We ran harmonic transition-state theory on rev-vdW-DF2 on the reaction acac* + CH3OH* → Hacac* + CH3O* on Ru(0001) (Hacac: acetylacetone (enol), acac: acetylacetonate) (remark: this method missed its lab check on barriers) and found that its log10 of the forward rate constant in s⁻¹ (200 °C, per site at unit coverages) is 11.7, its log10 of the forward rate constant in s⁻¹ (300 °C, per site at unit coverages) is 11.7, its log10 of the forward rate constant in s⁻¹ (400 °C, per site at unit coverages) is 11.8 and its log10 of the backward rate constant in s⁻¹ (300 °C, per site at unit coverages) is 11.3. We ran harmonic transition-state theory on r2SCAN+rVV10//rev-vdW-DF2 on the reaction Mo(N(CH3)2)* + H* → Mo* + HN(CH3)2* on Mo(321) (remark: the same calculation in rev-vdW-DF2 missed its lab check on barriers; the saddle is only one stage's, and another may be higher; the barrier may be too low, as DFT didn't follow the whole path; DFT didn't follow the whole path) and found that its log10 of the forward rate constant in s⁻¹ (200 °C, per site at unit coverages) is -5.9, its log10 of the forward rate constant in s⁻¹ (300 °C, per site at unit coverages) is -2.6, its log10 of the forward rate constant in s⁻¹ (400 °C, per site at unit coverages) is -0.3 and its log10 of the backward rate constant in s⁻¹ (300 °C, per site at unit coverages) is 7.0.